1. (101) surface of α-cristobalite SiO2 with 4.9 Q³ silanols/nm², band of the Si-O stretch of OH bonded to Hf and Si (one mode per cell) at the reacting site before the step O-HfCl3* + iPrOH → O-HfCl2(OiPr)* + HCl (earlier: HfCl4 binds at O-H and loses Cl as HCl), 1.6 nm² surface cell: DFT (PBEsol) (remark: not checked against measurements; less sure, as it couples to atoms that were held) per-cell infrared absorption intensity for light polarized normal to the surface 40 km/mol